Computed values

We ran HSE06, with a whole hole on berlinite (aluminum phosphate) (element: O, hole: whole) and found that its energy of the first inflection in the oxygen K-edge XANES calculated with HSE06 is 537.0 eV, its energy of the first absorption maximum at the oxygen K edge calculated with HSE06 is 537.6 eV, its O 1s photoabsorption cross section at the lowest-energy peak (HSE06) is 2.088 Mb and its energy of the strongest O K-edge peak (HSE06) is 537.6 eV.